Within PBEsol on r2SCAN+rVV10 geometries, a Pca2_1 ZrO2(001) ferroelectric capacitor with IrAl(110) top and bottom electrodes in short circuit (8 cation planes thick, CsCl-type IrAl strained to fit the film, abrupt single-domain model, polarization counted from cubic fluorite) (remark: the same calculation in HSE06 missed its lab check) is found to have an electron barrier (interface that the polarization points toward) of 1.94 eV. COOH on (CH3)3CN/Mo(110) at a precoverage of 1.7 (CH3)3CN/nm² (1.75 nm² cell) was studied in RPBE//rev-vdW-DF2 (remark: the same calculation in rev-vdW-DF2 missed its lab check on clean surfaces; the clean surface's cell may differ in width), where its change in adsorption energy from the clean surface (positive if weaker) equals -0.10 eV.